Simulation summary

Mo₂CrGa intermetallic (Ama2, orthorhombic)
functional: r²SCAN
elastic constant C44: 140 GPa
elastic constant C55: 101 GPa
elastic constant C66: 101 GPa

AsGeS₂Sc₄ (P2/m, monoclinic)
functional: r²SCAN
elastic constant C44: 75.8 GPa
elastic constant C55: 75.2 GPa
elastic constant C66: 60.8 GPa
elastic constant C15: -13.7 GPa
elastic constant C25: 14.4 GPa
elastic constant C35: 0.3 GPa

Ba₃AgZn₃ intermetallic (C2/m, monoclinic)
functional: r²SCAN
elastic constant C44: 6.3 GPa
elastic constant C55: 7.8 GPa
elastic constant C66: 7.6 GPa
elastic constant C15: -1.6 GPa
elastic constant C25: -0.4 GPa
elastic constant C35: -2.6 GPa

CrO₆TeY (P-31c, trigonal)
functional: r2SCAN+U
elastic constant C11: 304 GPa
elastic constant C12: 132 GPa
elastic constant C13: 107 GPa
elastic constant C33: 198 GPa
elastic constant C44: 86.9 GPa
elastic constant C15: 21.7 GPa

YCuF5 (C2/c)
functional: r²SCAN
elastic constant C11: 206 GPa
elastic constant C12: 31.8 GPa
elastic constant C13: 65.8 GPa
elastic constant C22: 105 GPa
elastic constant C23: 70.2 GPa
elastic constant C33: 143 GPa

Rh₅IrAl₆ intermetallic (Cmmm, orthorhombic)
functional: r²SCAN
elastic constant C11: 381 GPa
elastic constant C12: 130 GPa
elastic constant C13: 152 GPa
elastic constant C22: 381 GPa
elastic constant C23: 152 GPa
elastic constant C33: 357 GPa

AsBaCaMgSb (Cmc2₁, orthorhombic)
functional: r2SCAN+rVV10
elastic constant C11: 87.0 GPa
elastic constant C12: 35.2 GPa
elastic constant C13: 16.3 GPa
elastic constant C22: 78.5 GPa
elastic constant C23: 16.6 GPa
elastic constant C33: 79.3 GPa

H₂O₁₄PdS₄ (P2₁/c, monoclinic)
functional: r2SCAN+rVV10
elastic constant C46: 1.8 GPa